1. CN adsorbed on Mo(110) precovered with 10.7 O per nm², 1.12 nm² cell: rev-vdW-DF2 (remark: the layer has a lower arrangement that the search missed) net Bader charge on the adsorbate -1.10 e, work function change on adsorption 0.22 eV, highest harmonic wavenumber of the adsorbate 1540 cm-1
2. amorphous In-Ga-Zn-O (In:Ga:Zn = 5:1:6), O atom (neighbours Ga at 1.85 Å (which has 4 O), In at 2.03 Å (5 O), In at 2.18 Å (5 O); 2.85 Å from the defect) at an O vacancy holding one H (charge +1; as H on metal; the missing O was bonded to 3 In; nearest metals In at 2.1 Å, In at 2.3 Å, In at 2.6 Å, In at 2.9 Å and In at 3.3 Å): HSE06 on r2SCAN geometries (remark: such values missed their lab check; a learned potential made the glass) quadrupole coupling C_Q of ¹⁷O 5.54 MHz, field-gradient asymmetry η 0.27
3. non-crystalline InGaZnO4, O atom (neighbours Zn at 1.89 Å (which has 4 O), Zn at 1.94 Å (4 O), Ga at 2.01 Å (5 O), In at 2.34 Å (6 O)), pristine, quenched model 2, 1 eV broadening, energies calibrated against the measured ZnO peak: r2SCAN with half a core hole (remark: not checked against measurements; a learned potential made the glass) peak cross-section of the O K-edge absorption (1st of 3 peaks) 1.25 Mb, peak cross-section of the O K-edge absorption (2nd of 3 peaks) 0.90 Mb, peak cross-section of the O K-edge absorption (3rd of 3 peaks) 0.62 Mb
4. beta-Si3N4 [P63/m], B on Si's site next to O on N's site, charge 0, Cs symmetry, atom: the defect's O, with 2 Si as neighbours: r2SCAN meta-GGA bond angle Si-O-Si 130 degrees
5. gaseous InCl2(dmp)⁻, doublet, anion of: dichloro(3-dimethylaminopropyl)indium: ωB97X-D3(BJ) Hirshfeld charge on the In atom 0.23 e, least positive Hirshfeld charge on one Cl atom -0.48 e, most positive Hirshfeld charge on one Cl atom -0.43 e, Hirshfeld charge on the 3-dimethylaminopropyl ligand -0.32 e, Hirshfeld spin population on the In atom 0.65, lowest Hirshfeld spin population on one Cl atom 0.06
6. bare Co(0001), reaction MoF6 → MoF5* + F*, 0.84 nm² cell: rev-vdW-DF2//r2SCAN+rVV10 (remark: not checked against measurements; other bonds change too) reaction energy (from the separated reactants to the adsorbed products, with the surface annealed) -1.43 eV
7. Ag adatom on Cu(100), adsorption only, no surface reaction: r2SCAN+rVV10 (remark: this method missed its lab check) binding energy against the free atom (positive if bound) 2.84 eV
8. amorphous HfO2 surface bearing 6.7 OH groups per nm², reaction O-H* + HfCp2Cl2 → O-Hf(C5H5)Cl2* + CpH (HfCp2Cl2 = dichlorobis(cyclopentadienyl)hafnium) at a full inhibitor layer of aniline (bound by aniline + OH* → C6H6N* + H2O; 4.2 per nm²), less one molecule per cell,, simulation cell cross-section 1.19 nm²: r2SCAN+rVV10 (remark: not checked against measurements; one patch of a glass that a learned potential made; other bonds change too) reaction energy (from the separated reactants to the adsorbed products) 0.05 eV, reaction energy (from the separated reactants to the separated products) 0.22 eV
9. the aqueous conversion of [CeCl(OH)(H2O)6]²⁺ (dodecahedral, singlet) to [CeCl(OH)(H2O)5]²⁺ (capped trigonal prismatic, singlet), balanced by liquid water: r2SCAN-D4/SMD//B3LYP-D4 with no outer waters (remark: not checked against measurements) standard Gibbs energy change at 25 °C 9.9 kJ/mol
10. calcium and silicon co-doped zinc blende AlN, 16.7 at.% Ca and 16.7 at.% Si on the cation sublattice, σ = 0, single SQS configuration, Al32Ca8Si8N48: r2SCAN+rVV10 effective coordination number of Al 3.8, mean bond length of Al 1.897 Å, effective coordination number of Si 3.9, mean bond length of Si 1.779 Å, effective coordination number of Ca 4.0, mean bond length of Ca 2.234 Å
11. reaction TaCl5(CO)(g) + e⁻ → TaCl5(g) + CO⁺(g) + 2e⁻: ωB97M-V//ωB97X-D3(BJ) (remark: not checked against measurements) thermochemical threshold energy at 0 K 14.59 eV
12. alpha-ThSi2-type LaSi2 [I41/amd]: PBEsol + Boltzmann transport (remark: the same calculation in r2SCAN missed its lab check) electron mean free path at 295 K, as ρλ over the phonon-limited resistivity (along a) 5.93 nm, electron mean free path at 295 K, as ρλ over the phonon-limited resistivity (along c) 5.96 nm, current-weighted electron mean free path at 295 K (along a) 6.56 nm, current-weighted electron mean free path at 295 K (along c) 6.49 nm
13. amorphous SiO2 surface bearing 4.1 OH groups per nm², MoF6 adsorbed on a full inhibitor layer of acetic acid (bound by AcOH + OH* → C2H3O2* + H2O; 3.4 per nm²), at a gas pressure of 10 Pa, in a 1.45 nm² simulation cell: transition-state theory on HSE06-D3(BJ)//r2SCAN+rVV10 (remark: not checked against measurements; one patch of a glass that a learned potential made; the slab has a lower form; with estimated vibrations) log10 of the equilibrium fractional coverage by the intact molecule, ignoring reactions (400 °C) -12.2
14. gallium nitride (GaN) [P63mc], yttrium on a gallium site at an I2-type (0001) stacking fault, charge state 0: HSE06 on r2SCAN geometries (remark: not checked against measurements) segregation energy (on the site nearest the fault plane, negative if bound) 0.148 eV, segregation energy (on the lowest site near the fault, negative if bound) 0.013 eV
15. cubic boron arsenide [F-43m], Cr replacing B (Cr_B), neutral defect with 3 unpaired electrons: r2SCAN meta-GGA displacement of Cr from the lattice site 0.13 Å
16. gaseous Ca(OH)2, name: dihydroxocalcium: r2SCAN-D4//ωB97X-D3(BJ) (remark: not checked against measurements) vertical ionization energy 8.87 eV, adiabatic ionization energy 8.46 eV, adiabatic electron affinity 0.39 eV, anion vertical detachment energy 0.50 eV